Simulation summary

Q: What does DFT (r2SCAN) give for Ce5SmN6 (C2/m)?
A: The net moment μ<sub>net</sub> not counting the samarium 4f electrons is 3.28 μB per formula unit, the net magnetisation with the 4f moments on Sm omitted is 0.20 T and the Fermi-level spin polarization in percent (Sm 4f moments excluded) is 70.